DFT results

BaYAgTe3 (space group Cmcm)
functional: HSE06+D3
Heyd–Scuseria–Ernzerhof (HSE06) bulk modulus B: 44 GPa
shear modulus calculated with the HSE06 hybrid functional: 25 GPa
HSE06 Young's modulus: 62 GPa
average sound speed v_avg: 2.153 km/s
smallest directional shear modulus: 13.9 GPa

CaLaCr2O6 (space group Pmn21)
functional: HSE06
Heyd–Scuseria–Ernzerhof (HSE06) bulk modulus B: 197 GPa
shear modulus calculated with the HSE06 hybrid functional: 84 GPa
HSE06 Young's modulus: 221 GPa

Cu3 F7 Na1 (space group C2/c)
functional: HSE06
Heyd–Scuseria–Ernzerhof (HSE06) bulk modulus B: 60 GPa
shear modulus calculated with the HSE06 hybrid functional: 29 GPa
HSE06 Young's modulus: 76 GPa

Ba3 P6 Si4 (space group P21/m)
functional: HSE06
Heyd–Scuseria–Ernzerhof (HSE06) bulk modulus B: 55 GPa
shear modulus calculated with the HSE06 hybrid functional: 34 GPa
HSE06 Young's modulus: 85 GPa